Computed values

compound & symmetry & theory & heat of formation [eV/atom] \\
\hline
FrCe$_{2}$CuSe$_{4}$ & Cmcm & r²SCAN+rVV10 & -1.74 \\
Ba$_{2}$Rh$_{3}$Sn$_{5}$ & Ibam & r²SCAN & -0.62 \\
GdBi$_{2}$AuO$_{6}$ & P2/m & r²SCAN & -1.67 \\
Pd$_{4}$AgSb & C2/m & r²SCAN & -0.25 \\
Ca2Cu2In & Cmmm & r²SCAN & -0.27 \\
TeSe & P1 & r²SCAN+rVV10 & -0.01 \\
BaLaTe$_{4}$ & C2/m & r²SCAN+rVV10 & -1.50 \\
TmPaN$_{2}$Se & I4mm & r²SCAN & -2.06 \\